At the vdW-DF-C09 level, the point defect V_Cs (q = 0) (site 2 of 3) in ordered Cs₁.₅Rb₀.₅Te [P-4m2] (supercell size: 24 atoms, reference: pure elements) (remark: doubtful: it includes the strain energy of another functional's geometry) shows a defect formation energy of 3.1 eV. At the rev-vdW-DF2 level, the point defect V_Ru (q = 0) (8-fold site) in GaRu₃Sc₄ [R-3m] (supercell size: 32 atoms, reference: pure elements) (remark: doubtful: it includes the strain energy of another functional's geometry) shows a defect formation energy of 1.6 eV. At the r2SCAN meta-GGA level, the point defect In_Al (q = 0) (site 2 of 3) in Al₅In [P4/mmm] (54-atom supercell, In-rich conditions) shows a defect formation energy of 0.8 eV. According to vdW-DF3-opt2, the point defect V_Te (q = 0) (site 3 of 3) in Zn₄Cd₂S₃Te₃ [P3m1] (supercell size: 48 atoms, reference: pure elements) (remark: doubtful: it includes the strain energy of another functional's geometry) has a defect formation energy of 2.9 eV. At the r2SCAN+rVV10 level, the point defect V_Si (q = 0) in XA-type CoFe₂Si (supercell size: 32 atoms, reference: pure elements) (remark: doubtful: it includes the strain energy of another functional's geometry) shows a defect formation energy of 3.8 eV. According to optB88-vdW, the point defect Snᵢ (q = 0) in TaSn₂TiSe₈ [C2/m] (supercell size: 24 atoms, reference: pure elements) (remark: doubtful: it includes the strain energy of another functional's geometry) has a defect formation energy of 1.3 eV. According to BEEF-vdW, the point defect Znᵢ (q = 0) in ZnCd₂SSe₂ [Pm] (supercell size: 48 atoms, reference: pure elements) (remark: doubtful: it includes the strain energy of another functional's geometry) has a defect formation energy of 2.2 eV. According to HSE06 hybrid DFT, a neutral N vacancy (site 5 of 5) in Ga2Al3N5 [R3m] (40-atom cell, from the pure elements) (remark: doubtful: it includes the strain energy of another functional's geometry) has a defect formation energy of 5.7 eV. At the PET-OMat-S (machine-learned potential) level, a neutral Ni-on-Pt antisite in YPt2Ni3 [P6/mmm] (36-atom cell, from the pure elements) shows a defect formation energy of 0.7 eV. According to PET-OMAD-S (machine-learned potential), the point defect V_Zn (q = 0) (site 1 of 2) in ZnSnO₂ [P-1] (supercell size: 32 atoms, reference: pure elements) has a defect formation energy of 2.1 eV. At the PET-MAD-S 1.6 (machine-learned potential) level, the point defect Rhᵢ (q = 0) in Zn₂Rh₂Ba [I4/mmm] (supercell size: 25 atoms, reference: pure elements) shows a defect formation energy of 0.9 eV. According to r2SCAN meta-GGA, the point defect V_Nb (q = 0) (site 2 of 5) in RhNb₁₄Ta [P4/mmm] (supercell size: 32 atoms, reference: pure elements) has a defect formation energy of 2.2 eV.